N dangling bond (backed by two Si) with S in place of the N near the interface of nitrided SiO2 on Si(001), 2.0 Å deep in a-SiO2, measured from interface 2 / HISS (remark: one site in one model; shallow levels aren't counted) / thermodynamically stable charge state across the entire band gap of Si: 0.00 e
Si4O5N2/Si(001) interface, Si dangling bond (backed by three Si, a model of the Pb1 centre) with B in place of the Si near the interface, at a depth of 1.1 Å in the Si from interface 2 / HSE06 (remark: one site in one model; shallow levels aren't counted) / thermodynamically stable charge state across the entire band gap of Si: 0.00 e